DFT results

LC-ωPBE-D3(BJ)/SMD//B3LYP-D4 gives Al-Sb bond breaking by H2O in the water-solvated Al(OH)2(H2O)-SbH2 cluster model of AlSb (3 further explicit waters, in pure water, hydrolysis) (remark: this method missed its lab check; includes the metal's uptake of water; the metal may hold too few waters) a ΔG(INT) relative to reactants at infinite separation, bond broken, no new group other than water on the metal, 25 °C of 5.2 kJ/mol and a G_rel of the 2nd TS (H transfer, 25 °C, reference: reactants at infinite separation) of 8.3 kJ/mol. LC-ωPBE-D3(BJ)/SMD//B3LYP-D4 gives the reaction of OH⁻ with Ge(OGeH3)(GeH3)2-GeH3 in water breaking the Ge-Ge bond (cluster model of Ge under native GeOx) (3 further explicit waters, etchant at 1 mol/L, direct path with no adduct) (remark: this method missed its lab check; a structure keeps a stray imaginary mode) a ΔG(INT) relative to isolated reactants (bond cleaved, new group on central atom, T = 25 °C) of 75.4 kJ/mol. PBE0-D3(BJ)/SMD//B3LYP-D4 predicts that the aqueous oxidation of the Si-Si bond of SiH(SiH3)F-SiH3 (a cluster model of silicon) by H2O2 with HF (3 further explicit waters, etchant at 1 mol/L, its parts already together, multistep oxidation) (remark: this method missed its lab check) has a Gibbs free energy change for forming the intermediate adduct from the separated reactants at 25 °C of 42.6 kJ/mol, a Gibbs energy of the second transition state relative to the separated reactants, 2 Si-O bonds form, Si-Si breaks and O-O breaks, 25 °C of 73.8 kJ/mol and a ΔG(separated reactants → product complex) at 25 °C of -485.7 kJ/mol. ωB97M-V/C-PCM//B3LYP-D4 gives F⁻-mediated splitting of MoO2(OH)-OMoO2OH (MoO3 model cluster) at its Mo–O bond under aqueous conditions (3 further explicit waters, etchant at 1 mol/L, a path on which the metal first binds the new group) (remark: this method missed its lab check; includes the metal's uptake of water; the metal may hold too few waters; forms with a further bridge, which can be much lower, were left out) an intermediate free energy referenced to the free reactants (bond not yet broken, entering group other than water bonded to the metal, 25 °C) of -87.0 kJ/mol, a Gibbs free energy ΔG at 25 °C of the second transition state, in which the Mo–O bond breaks and H is transferred, referenced to infinitely separated reactants of -46.9 kJ/mol and a ΔG(separated reactants → product complex) at 25 °C of -63.7 kJ/mol. ωB97M-V/SMD//B3LYP-D4 predicts that cleavage of the Si–O bond in Si(CH3)(OH)2-OSiH3, a molecular model of low-k organosilicate glass, by aqueous H3PO4 (6 further explicit waters, etchant at 1 mol/L, associative path) (remark: this method missed its lab check; a structure keeps a stray imaginary mode) has a Gibbs free energy change for forming the intermediate adduct from the separated reactants at 25 °C of 65.2 kJ/mol. LC-ωPBE-D3(BJ)/SMD//B3LYP-D4 gives the H3PO4-aided breaking of the Si-Si bond by H2O under aqueous conditions in silicon modeled as the cluster Si(OH)3-SiH3 (3 further explicit waters, etchant at 1 mol/L, associative path) (remark: this method missed its lab check) a Gibbs free energy change for forming the intermediate adduct from the separated reactants at 25 °C of 66.6 kJ/mol. LC-ωPBE-D3(BJ)/SMD//B3LYP-D4 predicts that the wet-etch reaction in which aqueous HF2⁻ breaks the Si-Si bond of silicon modeled as a Si(OH)3-SiH3 cluster (6 further explicit waters, etchant at 1 mol/L, associative path) (remark: this method missed its lab check) has a Gibbs free energy change for forming the intermediate adduct from the separated reactants at 25 °C of 34.8 kJ/mol. PBE0-D3(BJ)/SMD//B3LYP-D4 predicts that F⁻-mediated splitting of Si(OSiH3)3-OH (SiO2 model cluster) at its Si–O bond under aqueous conditions (3 further explicit waters, etchant at 1 mol/L, associative path) (remark: this method missed its lab check) has a Gibbs free energy change for forming the intermediate adduct from the separated reactants at 25 °C of 31.2 kJ/mol and a ΔG(separated reactants → product complex) at 25 °C of 88.0 kJ/mol.